{"compound": "tetragonal Ca4ZrIr", "space_group": "No. 129", "method": "GGA-PBEsol", "bulk modulus B_0 [GPa]": 28}
{"compound": "BiZnAlS4", "space_group": "P4/nnc", "system": "wavelength: 355, thickness: 2000, diameter: 80, bias: 5, gap: HSE06, bands: semilocal", "method": "a photodiode's simulation (drift-diffusion, with HSE06's gap and AMSET on r2SCAN's bands)", "photodiode 3 dB bandwidth [GHz]": 1.38, "photodiode quantum efficiency (QE) at 355 nm [%]": 100, "efficiency-bandwidth product [GHz]": 1.38, "photocurrent density at saturation [A/cm²]": 252.4}
{"compound": "CaBi2O6", "space_group": "P-31m", "method": "r²SCAN", "a-axis lattice thermal conductivity at 300 K (r2SCAN, phonon BTE) [W m-1 K-1]": 8.25, "lattice thermal cond. κ_latt ∥ b (T = 300 K, r2SCAN, Boltzmann eq.) [W m-1 K-1]": 8.25, "c-axis κ_lat at 300 K from first-principles Boltzmann transport (r²SCAN) [W m-1 K-1]": 3.74, "κ-weighted median phonon MFP (r2SCAN, BTE, 300 K) [nm]": 35.4, "mean κ_lat at 300 K with no phonon–isotope scattering (r2SCAN phonon BTE) [W m-1 K-1]": 6.77, "4ph scattering rate Γ_4ph normalised by the total rate for heat-carrying modes at 300 K (BTE with r2SCAN force constants) [%]": 4.3}
{"compound": "ScMo2C2H", "space_group": "Immm", "system": "(150) surface", "method": "GGA-PBEsol", "surface energy σ [J/m^2]": 2.0}
{"compound": "rhombohedral Sc2GeSe4", "space_group": "No. 166", "method": "r²SCAN", "mass per unit volume [g/cm3]": 4.64, "E_coh per atom [eV atom⁻¹]": 4.52}
{"compound": "tetragonal Cu2ZnGe5P8", "space_group": "No. 119", "method": "r2SCAN+rVV10", "mass per unit volume [g/cm3]": 4.36, "E_hull (compound itself excluded from the hull) [meV per atom]": 23, "E_coh per atom [eV atom⁻¹]": 3.82}
{"compound": "(0001) rhombohedral BaPt2Au surface", "space_group": "No. 166", "method": "r²SCAN", "surface energy σ [J/m^2]": 0.8}
{"compound": "rhombohedral Cu2Zn3Se5", "space_group": "No. 160", "method": "r²SCAN", "reflectance difference between polarizations at 633 nm [points]": 5, "mean interband contribution to Im ε between 800 and 2500 nm": 10.2, "average 700–1350 nm optical absorption per particle volume for a small spherical nanoparticle in water [μm² per μm³]": 23.9, "average 400–700 nm optical absorption per particle volume for a small spherical nanoparticle in water [μm² per μm³]": 7.2}